Simulation summary

Formula & System & Functional & Remark & Result \\
\hline
the reaction Hf(CH3O)(MeCp)2(NH2)* → Hf(CH3OH)(MeCp)2(NH)* on Hf/N-terminated HfN(100) & - & rev-vdW-DF2 & this method missed its lab check; the barrier may be far too high, as the path may not begin at the reactant's lowest pose & forward barrier E_a,fwd, referenced to the adsorbed reactant 2.96 eV \\
adsorbate-free GaAs(110) & reaction SbH3(g) → SbH2* + H* (dissociative adsorption; SbH2 goes to the Ga atom and H to the As atom) at two bonded surface atoms (bare Ga and bare As), A = 1.35 nm² per surface cell & HSE06-D3(BJ)//r2SCAN+rVV10 & not checked against measurements & adsorption energy before reaction (negative if bound) -0.90 eV; E(product) − E(separated reactants) -0.62 eV; reaction energy relative to the separated reactants, product at the best site found -1.25 eV \\
vacant O site near the interface of SiO₂ on 4H-SiC (0001) and (000-1) & 3.1 Å into the amorphous SiO2 from interface 1, the Si face, (0001), of 4H-SiC against SiO2, total charge 0, reaction: Si-Si + a free H atom → Si• + H-Si, or a bridge of H & r2SCAN & one path at one site in one model; not checked against measurements & energy of the transition state relative to the neutral site alone and a free H atom 0.89 eV; E_FS relative to neutral site + free H atom -1.06 eV \\
amorphous In-Ga-Zn oxide (In:Ga:Zn = 10:1:1) & O vacancy (charge +1; the missing O was bonded to 2 In and 1 Ga; nearest metals In at 1.8 Å, In at 2.2 Å, Ga at 2.8 Å, In at 3.2 Å and In at 3.5 Å) & HSE06 & not checked against measurements; a learned potential made the glass; it may ionize in a larger cell & E_q − ½(E_(q−1) + E_(q+1)) (> 0: charge state q never stable) 0.92 eV \\
(10-10) face of AlN whose topmost Al atoms each carry one NH₂ and whose topmost N atoms each carry one H & band of the bend of NH bonded to three Al (the 3rd highest in wavenumber of 4 such; one mode per cell) at the reacting site after the step N-H* + HfCl4 → N-HfCl3* + HCl, in-plane cell area of 0.9 nm² & PBEsol & not checked against measurements; the product may have lower forms; rough, from few k-points & integrated IR absorption intensity per cell, summed over both in-plane polarisations 110 km/mol \\
m-HfO₂(-111) surface with mixed hydroxylation, 2.3 bridging and 2.3 terminal OH per nm² & reaction O-H* + W(NtBu)2(NMe2)2 → O-W(NtBu)2(NMe2)* + HNMe2 (first ligand exchange), A = 1.31 nm² per surface cell & r2SCAN+rVV10 & - & transition-state interatomic distance of the H–N bond made in the reaction 1.19 Å; transition-state interatomic distance of the W–O bond made in the reaction 2.11 Å; transition-state interatomic distance of the O–H bond broken in the reaction 1.28 Å; transition-state interatomic distance of the W–N bond broken in the reaction 2.13 Å; lower bound on ν_imag at the transition state 187 cm^-1 \\
pristine (111) facet of Al & ordered monolayer of the thiol C7H8S (R-SH → RS* + ½ H2, R = benzyl) & BEEF-vdW on rev-vdW-DF2 geometries & this kind of calculation missed its lab check & grafting density giving the lowest per-molecule energy (of 3.63, 4.15 and 4.84) 3.63 molecules/nm² \\
interstitial C at the metastable form of the coincidence interface of C54 TiSi2(001) with N-terminated TiN(111) & one solute atom in 1.38 nm², cells matched 7:19 at the surfaces, in-plane twist 4.2°, TiN strains -3.1% and -3.6%, abc setting ordered shortest to longest & PBEsol & the same calculation in r2SCAN missed its lab check; an idealized interface, with no sites tried inside the TiN; the clean interface may be only metastable; on the faces it's nearly two separate defects; the fracture surfaces are metastable; the conductor would break within itself first & Rice-Wang ΔW_sep per solute, solute retained on the cleaved TiSi₂ surface (< 0 embrittling) -1.31 eV \\